DFT results

| compound | functional | remark | result | experiment |
|---|---|---|---|---|
| F-43m GaN(111)B on F-43m SiC(111)A, fit 4 | r²SCAN+rVV10 | not checked against measurements | VBO (film relative to the substrate) -1.20 eV; CBO (film relative to the substrate) -0.73 eV | the interface of GaN with SiC: valence band offset 0.48 eV (in size, (0001) face, type II, capacitance-voltage); the interface of SiC with GaN: conduction band offset 0.62 eV (in size, on 6H-SiC, type-II) |
| cubic ZrO$_2$(110) covered by orthorhombic AlGaN$_2$(100) [wurtzite (11-20)] | r²SCAN+rVV10 with HSE06 band edges | - | VBO (film relative to the substrate) 1.74 eV; CBO (film relative to the substrate) 1.13 eV | - |
| cubic Ca$_3$BiN(110) covered by CaFe2O4-type SrY$_2$O$_4$(001) | r²SCAN+rVV10 with HSE06 band edges | - | VBO (film relative to the substrate) -4.61 eV; CBO (film relative to the substrate) -0.02 eV | - |
| cubic InP(110) covered by cubic CdS(110) | r²SCAN+rVV10 with HSE06 band edges | - | VBO (film relative to the substrate) -0.87 eV; CBO (film relative to the substrate) -0.14 eV | the interface of CdS with InP: conduction band offset 0.56 eV (InP's edge is the higher); the interface of InP with CdS: valence band offset 0.77 eV (InP's edge is the higher, (110) face, crystalline CdS on InP(110), photoemission) |
| scheelite-type HfGeO$_4$(112) covered by orthorhombic Ag$_2$GeS$_3$(100) | r²SCAN+rVV10 with HSE06 band edges | - | VBO (film relative to the substrate) 2.07 eV; CBO (film relative to the substrate) -2.55 eV | - |
| ferroelectric orthorhombic HfO$_2$(110) covered by orthorhombic SrV$_2$O$_6$(001) | r²SCAN+rVV10 with HSE06 band edges | - | VBO (film relative to the substrate) -0.67 eV; CBO (film relative to the substrate) -2.51 eV | - |
| cubic AlAs(110) covered by zinc-blende BeTe(110) | r²SCAN+rVV10 with dielectric-dependent hybrid r²SCAN band edges | - | VBO (film relative to the substrate) 0.22 eV | - |
| P63/mmc BaAgSb(10-10) on F-43m YPtSb(100) | r²SCAN+rVV10 with HSE06 band edges | - | VBO (film relative to the substrate) 0.24 eV; CBO (film relative to the substrate) -0.05 eV | - |
| monoclinic As$_2$Te$_3$(001) covered by β-Zr$_2$N$_2$S(0001) | r²SCAN+rVV10 with HSE06 band edges | - | VBO (film relative to the substrate) -0.93 eV; CBO (film relative to the substrate) -0.17 eV | - |
| Fm-3m CeO2(111) on R-3 CrGeTe3(0001) | r²SCAN+rVV10 with HSE06 band edges | - | VBO (film relative to the substrate) -1.63 eV | - |
| GaSe(0001) [P6$_3$/mmc] covered by orthorhombic Au$_2$O$_3$(100) | r²SCAN+rVV10 with HSE06 band edges | - | VBO (film relative to the substrate) -0.89 eV; CBO (film relative to the substrate) -0.18 eV | - |
| F-43m GaP(110) on F-43m BeTe(110) | r²SCAN+rVV10 with dielectric-dependent hybrid r²SCAN band edges | - | VBO (film relative to the substrate) -0.19 eV | - |
| anti-bixbyite Mg$_3$P$_2$(110) covered by cubic Rb$_2$O(110) | r²SCAN+rVV10 with HSE06 band edges | - | VBO (film relative to the substrate) -0.29 eV; CBO (film relative to the substrate) 0.22 eV | - |
| R-3c Al2O3(01-12) on P42/mnm MgTa2O6(101) | r²SCAN+rVV10 with HSE06 band edges | - | VBO (film relative to the substrate) -1.67 eV; CBO (film relative to the substrate) 2.08 eV | - |
| orthorhombic Pb$_3$O$_4$(100) covered by tetragonal InGaP$_2$(100) [zincblende (110)] | r²SCAN+rVV10 with HSE06 band edges | - | VBO (film relative to the substrate) 0.64 eV; CBO (film relative to the substrate) 0.68 eV | - |
| F-43m BeSe(110) on Cmc21 Bi2SiO5(100) | r²SCAN+rVV10 with HSE06 band edges | - | VBO (film relative to the substrate) 1.31 eV | - |